formula & space group & case & method & remark & volume [Å³/atom] \\
\hline
Cd1 O4 Sn3 & I4mm, No. 107 & external pressure of 2 GPa & r2SCAN+D3(BJ) & - & 15.8 \\
Ba1 O3 Sb1 & Pm$\bar{3}$m, No. 221 & external pressure of 2 GPa & DFT (r2SCAN) & - & 15.0 \\
HfFeSi & P4/nmm & - & GAM & doubtful: it relaxed to a cell whose proportions differ from the given one's by over 8% & 14.2 \\
Co3 Mo1 Ru1 W1 & R3m, No. 160 & - & PET-OMat-S (machine-learned potential) & - & 12.8 \\
K1 Lu1 O2 & R$\bar{3}$m, No. 166 & - & SevenNet-l3i5 (machine-learned potential) & - & 17.8 \\
Mg1 Pb2 Se4 Zn1 & Pm, No. 6 & - & PET-OMat-S (machine-learned potential) & - & 31.8 \\
As3 Ge2 P1 Zn2 & C2, No. 5 & - & DFT (PBEsol) & - & 21.7 \\
C₄H₁₂AgN₂O₆ & C2/c, #15 & - & HSE06+D3(BJ) & - & 8.5 \\
Mg2 N4 Si1 Sn1 & I$\bar{4}$, No. 82 & +1% uniaxial deformation along [001] & MACE-MPA-0 (machine-learned potential) & - & 12.6 \\
Au1 Pd1 Sc2 & P4/mmm, No. 123 & - & DFT (r2SCAN) & - & 18.7 \\
Cd1 Mg4 Se8 Zn3 & C2, No. 5 & +1.5% uniaxial deformation along [001] & hybrid DFT (HSE06) & - & 25.5 \\
Al2 As3 In2 N1 & Pmm2, No. 25 & +1% uniaxial deformation along [001] & DFT (PBEsol) & - & 21.6 \\